DFT results

r²SCAN run on TiAl4C4 (P-3m1), (0001) surface finished: surface energy σ = 1.16 J m-2
r²SCAN run on O4 Sb1 Y1 (P-1) finished: r2SCAN phonon thermal conductivity in the a direction at 300 K from Boltzmann transport theory = 6.07 W/m-K, κ_ph(300 K) parallel to b from the Peierls–Boltzmann equation at the r²SCAN level = 6.22 W/m-K, phonon thermal conductivity along the c axis at 300 K from r2SCAN Boltzmann transport calculations = 4.39 W/m-K, cutoff MFP giving half of the total lattice thermal conductivity at 300 K by the BTE with the r2SCAN meta-GGA = 35.2 nm, isotopically pure average lattice thermal conductivity at 300 K (r2SCAN, BTE) = 5.61 W/m-K, τ_4ph⁻¹/τ_tot⁻¹ for heat-carrying modes (r2SCAN-BTE, T = 300 K) = 7.8 %
r²SCAN run on double perovskite Sr2InTaO6 finished: r2SCAN phonon thermal conductivity in the a direction at 300 K from Boltzmann transport theory = 4.06 W/m-K, κ_ph(300 K) parallel to b from the Peierls–Boltzmann equation at the r²SCAN level = 3.97 W/m-K, phonon thermal conductivity along the c axis at 300 K from r2SCAN Boltzmann transport calculations = 4.20 W/m-K, cutoff MFP giving half of the total lattice thermal conductivity at 300 K by the BTE with the r2SCAN meta-GGA = 26.6 nm, isotopically pure average lattice thermal conductivity at 300 K (r2SCAN, BTE) = 4.09 W/m-K, τ_4ph⁻¹/τ_tot⁻¹ for heat-carrying modes (r2SCAN-BTE, T = 300 K) = 8.8 %
r²SCAN run on Ge2 Mn1 Pd3 (Pnma), (011) face finished: work function φ = 4.16 eV
r²SCAN run on 413 MAX phase AlTi4N3, (10-11) face finished: surface energy σ = 2.15 J m-2
HSE run on Li7NbO6 (P1) finished: theoretical band gap E_g = 5.51 eV
r²SCAN run on rocksalt magnesium selenide (Fm-3m) finished: phonon thermal conductivity κ_ph in the direction where it is highest, from the Boltzmann equation with r2SCAN at 300 K = 10.65 W/m-K
r2SCAN+rVV10 run on As2 O6 S1 (P21212) finished: magnetic moment = 0.00 μ_B/atom